* Ba3ZnO4 (space group Pnma): r²SCAN calculated density 6.31 g/cc, energy relative to competing phases 86 meV/atom, cohesive energy per atom 4.81 eV/atom
* YMg4Pd (space group Cmcm): r²SCAN+rVV10 calculated density 3.60 g/cc, energy relative to competing phases 34 meV/atom, cohesive energy per atom 2.99 eV/atom, total density of states (TDOS) at E$_{F}$ 0.54 per eV per atom
* Zr7O11N2 (space group P1): r²SCAN+rVV10 calculated density 6.00 g/cc, energy relative to competing phases 33 meV/atom, cohesive energy per atom 7.58 eV/atom
* V$_{64}$NiAl$_{31}$C$_{32}$ (space group P$\bar{6}$m2): PBEsol calculated density 5.05 g/cc, energy relative to competing phases 7 meV/atom, total density of states (TDOS) at E$_{F}$ 0.60 per eV per atom
* LaPdGe (space group P63/mmc): r²SCAN calculated density 7.60 g/cc, cohesive energy per atom 4.96 eV/atom, total density of states (TDOS) at E$_{F}$ 0.986 per eV per atom
* FeCo$_{2}$B (space group Pnma): r²SCAN calculated density 8.06 g/cc, energy relative to competing phases 74 meV/atom, cohesive energy per atom 5.24 eV/atom, total density of states (TDOS) at E$_{F}$ 0.59 per eV per atom
* Hf$_{2}$CdN (space group P6$_{3}$/mmc): r²SCAN calculated density 11.97 g/cc, energy relative to competing phases 9 meV/atom, cohesive energy per atom 5.66 eV/atom, total density of states (TDOS) at E$_{F}$ 0.33 per eV per atom
* tricopper arsenide (space group Pm$\bar{3}$m): r²SCAN calculated density 8.64 g/cc, energy relative to competing phases 47 meV/atom, total density of states (TDOS) at E$_{F}$ 0.28 per eV per atom [experimental value: Cu3As (domeykite, I-43d): density = 7.81 g/cm³]